First-principles data

hybrid DFT (HSE06) run on K2Sb2SeTe3 (P1), Bi substituting for Te (site 2 of 3), 1 in 12 finished: calculated largest energy gap near the Fermi level = 0.900 eV, calculated energy separation between the highest filled and lowest empty states = 0.900 eV, net magnetic moment of the simulation cell (spin only) = 1 μB, maximum local spin moment = 0.425 μB